crystal & space group & theory & result \\
\hline
Ga16Co3Sm4 & P4/mmm & r2SCAN meta-GGA & interband ε2 at 0.5 eV 33; interband ε2 at 0.75 eV 32; interband ε2 at 1 eV 46; interband ε2 at 1.25 eV 36; interband ε2 at 1.5 eV 35; interband ε2 at 2 eV 30 \\
Sr2PO3N & Pnma & r2SCAN meta-GGA & electron effective mass mn* (density of states) 0.50 mₑ; effective density of states in the conduction band at 300 K 8.9e+18 cm^-3; energy offset of the second conduction band from the first 0.43 eV; effective mass of holes 1.5 mₑ; valence band DOS mass 4.2 mₑ; effective density of states in the valence band at 300 K 2.2e+20 cm^-3 \\
Co2CO3Cl2 & P21/m & r²SCAN+U+rVV10 & hole effective mass along b 6.1 mₑ; a-axis hole mass mh,a 8.4 mₑ \\
K4ZrTe4 & P42/nmc & r²SCAN+rVV10 & barycentre of the filled part of the Te 5p band referenced to the valence band edge Ev -1.06 eV \\